DFT results

DD-PBE0 predicts that O interstitial in amorphous InGaZnO4 (cooling rate 270 K/ps) (at a site where it rests at charge 0 as a peroxide ion, with O bonded to Ga at 1.90 Å, Ga at 2.04 Å, and O bonded to In at 2.31 Å, Zn at 2.31 Å, In at 2.63 Å, Fermi level at the conduction band minimum, against ½O2) (remark: a learned potential made the glass; not checked against measurements, and a related check on crystals missed; one site in one model) has an E_f (q = 0) of 0.89 eV and an E_f (q = -2) of -1.81 eV. r2SCAN+rVV10 predicts that a theta-Al2O3 (001) slab model (space group C2/m, 4 cation layers, no substrate) (Miller indices referred to a 11.8 × 2.9 × 5.6 Å cell, clean surface) (remark: this method missed its lab check; it may have no barrier to the lower form; only metastable) has an expansion (+) or contraction (−) of the 1–2 cation layer spacing relative to bulk (numbering starts at the outermost layer, both faces averaged) of 3.3 % and an expansion (+) or contraction (−) of the 2–3 cation layer spacing relative to bulk (numbering starts at the outermost layer, both faces averaged) of -0.3 %. RPBE gives a 3-atom Zn cluster on W(110) (unreacted with the surface) (remark: the same calculation in r2SCAN+rVV10 missed its lab check) an energy of the heaped or upright form less the flat-lying form of 0.91 eV. r2SCAN on HSE06 geometries gives substitutional aluminum (Al_C) in cubic diamond (C) (charge +1, spin 1, about C3v symmetry, nucleus: C with 4 C at 1.53 to 1.55 Å, 2.35 Å from the atom with the most spin, mean of 9 alike) (remark: probably depends on the cell's size) a Voronoi spin population of the atom of 0.031 electrons. rev-vdW-DF2 gives the decomposition SiH3I* → SiH2I* + H* over Ni-terminated δ-Ni2Si(100), indexed with b < a < c (remark: it probably has a faster way to split) a transition-state Si–H bond length for the bond being broken of 2.00 Å, an imaginary frequency of the transition state (magnitude, rigid slab) of 351 cm-1, a net Bader charge on the adsorbate in the activated complex of 0.03 e and a ZPE difference between transition state and initial state of -0.03 eV. PBEsol ΔSCF on r2SCAN geometries predicts that Sb on Si's site in diamond cubic Si in Fd-3m (charge +1, atom: Si with 3 Si at 2.35 Å and 1 Sb at 2.56 Å, 2.6 Å from the defect) (remark: such values missed their lab check; one k-point can split like atoms by about 0.3 eV; the frozen core may make Si's shifts 10 to 20% too large) has a Si 2p XPS chemical shift relative to the defect-free host of 0.55 eV. DFT-HSE06 predicts that zirconium incorporated on the tungsten sublattice (Zr_W) in 2H-WS2 (remark: less sure for a partly filled d or f shell) has an acceptor ionization energy (0/-) of 0.22 eV, an acceptor level (0/-) below E_c of 1.37 eV, a double acceptor level (-/2-) above E_v of 0.76 eV and a double acceptor level (-/2-) below E_c of 0.83 eV. r2SCAN+rVV10 predicts that isolated Mo atom on substrate-free 1T-HfS2 single layer with a cross-layer S vacancy pair on nearest-neighbour top and bottom sites (at the top of the penetration barrier) (remark: the spin state depends on the k-mesh) has a site-projected moment of Mo (Hirshfeld scheme) of 0.87 μ_B and a total magnetisation of 0 μ_B. PBEsol ΔSCF on r2SCAN+rVV10 geometries gives a surface O atom (bonded to 2 Hf, and to Si of the adsorbate; accepting an H bond from O; 0.1 Å below the adsorbate-free surface's top heavy atom) beside reacted SiMe3Cl (split into C3H9Si (on O) and Cl (on Hf)) on hydroxylated monoclinic HfO2(001), with 7.6 bridging OH per nm² (coverage 0.95 per nm²) (remark: its lab check passed, but had no case like this; other products may be lower) an O 1s binding energy (referenced to the vacuum level of the adsorbate-free surface, calibrated to one measured line) of 536.26 eV and an E_B(O 1s) − E_B(substrate O 1s) of 0.85 eV. DD-PBE0 on r2SCAN geometries predicts that interstitial Mg in Si-rich a-SiN:H (13 at.% H) (Fermi energy at midgap) (remark: not checked against measurements; the glass is a bond-switching model; no lower charge was tried) has a preferred charge state of 0.00 e. LDA on r2SCAN+rVV10 geometries predicts that Y_Hf–V_O pair at the 180° (010) DW in polar o-phase Hf0.5Zr0.5O2 (Pca2_1) (tetragonal pattern preserved, polar layers aligned, layered cation ordering along c, charge state +1, defect at (0, 0, 0) and (0.25, -0.25, -0.25) in the nonpolar parent cell, 3-fold coordinated O site, one defect per 53 Å² of wall area, wall motion with O remaining inside its cation tetrahedron) (remark: not checked against measurements) has an activation energy for motion of an equal area of pristine domain wall of 0.080 eV. r2SCAN + Landauer transport gives the Σ3 (771)/(113)[1-10] asymmetric tilt grain boundary in rock-salt TiN (remark: this method missed its lab check on pure metals' clean boundaries; may not be converged) an AR of 1.26 fΩ m², an average probability that an electron coming from the (771) grain is reflected of 61.6 %, an average probability that an electron coming from the (113) grain is reflected of 60.7 % and a G/A (Landauer) of 0.4860 ×10¹⁵ S/m². PBE0-D3(BJ)//ωB97X-D3(BJ) gives gaseous WOS⁻ (quartet, anion of: oxosulfidotungsten) (remark: the doublet is spin-contaminated, so the true gap may differ much) an electronic energy of the S = 1/2 state relative to the S = 3/2 state of 0.23 eV. HSE06 on r2SCAN+rVV10 geometries gives antipolar orthorhombic (Pbca) Hf0.5Zr0.5O2 with Te on 3.12% of the cation sites (stress-free, one quasi-random Zr16Hf15TeO64 cell) (remark: not checked against measurements) a HOMO energy relative to the polar Pca2_1 phase, anion-aligned of 0.04 eV and an E_CBM − E_CBM(polar Pca21 phase), aligned at the anions of -0.16 eV. HSE06 on r2SCAN geometries gives an In atom (bonded to 5 O; 2.81 Å from the defect) at interstitial H (charge -1; as H on metal; nearest metals In at 1.9 Å, In at 1.9 Å, In at 2.5 Å, In at 2.8 Å and Zn at 3.3 Å) in amorphous mixed oxide of indium, gallium and zinc in the atomic proportions 5:1:3 (remark: such values missed their lab check, which had only other elements; a learned potential made the glass; usually not the lowest form at this charge; the sign means little, as η is near 1) a ¹¹⁵In quadrupolar coupling constant C_Q of -150 MHz. r2SCAN+rVV10 predicts that Sr-substituted polar orthorhombic HfO2 with Sr on 9.38% of cation sites and 4.69% of the O sites vacant to compensate it (no applied stress, random alloy modelled by one Hf29Sr3O61 SQS, single-domain, axis convention: 1 the longest axis, 3 parallel to P on the fluorite-referenced branch) (remark: not checked against measurements; the polar phase is strongly distorted; uncertain, as one strain is very soft) has a piezo coefficient d31 of 4.5 pm/V, a piezo coefficient d32 of -2.5 pm/V, a piezo coefficient d15 of 7.6 pm/V and a piezo coefficient d24 of 12.5 pm/V. harmonic transition-state theory on rev-vdW-DF2 predicts that the reaction AlH2I* → AlH2* + I* on Al-terminated γ-TiAl(110) (remark: this method missed its lab check on barriers) has a log10 of the reverse rate constant in s⁻¹ at 300 °C, per site at unit coverages of 11.8 and a log10 γ at 300 °C, γ = reaction probability per gas-surface collision of 0.0. optB88-vdW//rev-vdW-DF2 gives the reaction Ta((CH3)3CN)(N(CH3)2)2* → Ta(N(CH3)2)2* + (CH3)3CN* on N-terminated ε-TaN(10-11) (remark: this method puts whole depositions too far uphill) a ΔE_r (each adsorbed species calculated separately) of 0.09 eV. r2SCAN+rVV10 with HSE06 band edges gives platinum incorporated on the germanium sublattice (Pt_Ge) in α-GeTe (best-case growth conditions for incorporation, μ_Pt = -1.45 eV and μ_Ge = -0.08 eV with the elemental standard states as zero) (remark: not converged with the cell's size; not checked against measurements) a defect formation energy at the valence band maximum (q = -3) of 3.20 eV. ωB97M(2)//PBE0-D3(BJ) gives the gas-phase reaction BF3(thf) → BF3 + THF (thf: tetrahydrofuran) (remark: this method missed its lab check) a ΔH_diss(298 K) of the bond of 70.9 kJ/mol. DFT-r2SCAN gives wurtzite GaN with 4.17% Y on the cation sublattice (zero stress, one Ga46Y2N48 special quasirandom structure (SQS)) (remark: not checked against measurements) an electromechanical coupling coefficient k_t² of 2.0 %. rev-vdW-DF2 gives the reaction BCl2* → BCl* + Cl* on Mo(110) precovered with 23.2 B per nm² (1.12 nm² cell) (remark: this method missed its lab check on clean surfaces' barriers) an E_a from the adsorbed reactant of 0.23 eV, a reverse E_a relative to isolated adsorbed products of 1.01 eV and a transition-state energy relative to that on the clean surface, both referenced to the gas phase of 0.72 eV. DFT-r2SCAN predicts that an N dangling bond (backed by three Ga) near the interface of SiO2 on the polar faces of GaN (1.1 Å into the GaN from interface 2, the N face, (000-1), of GaN against SiO2) (remark: one site in one model; the same calculation in HSE06 failed its lab check on Si and SiC) has a thermodynamic charge-state transition energy (0/-1) from the valence band top of GaN of 1.09 eV. DD-r2SCAN predicts that sulfur incorporated on the oxygen sublattice (S_O) in m-ZrO2 (O sublattice position coordinated by 3 Zr atoms, mean separation 2.09 Å, total spin magnetization 1 μB (charge state +1), 0 μB (charge state 0)) (remark: it has rearranged away from the named sites; one charge is never the lowest (negative U); from an extrapolated curve; such barriers missed their lab check, and real ones can be far lower) has an E_b,n (classical, CC diagram, q = +1 before capture) of 1.06 eV.